Simulation summary

amorphous In-Ga-O with In:Ga = 1:1, O atom (neighbours Ga at 1.92 Å (which has 6 O), In at 2.03 Å (4 O), In at 2.20 Å (6 O); 3.03 Å from the defect) at an O vacancy (charge 0; the missing O was bonded to 1 In and 2 Ga; nearest metals In at 1.3 Å, Ga at 1.6 Å, In at 3.5 Å, Ga at 3.5 Å and Ga at 3.5 Å) | DFT (r2SCAN) (remark: not checked against measurements; a learned potential made the glass; includes a lasting rearrangement of the glass; with the core hole its sign may differ) | O 1s XPS binding energy shift (initial-state approximation) referenced to the mean of all O sites in the defect-free film -0.39 eV | O 1s binding energy shift without final-state effects, relative to the same atom in the absence of the defect -0.41 eV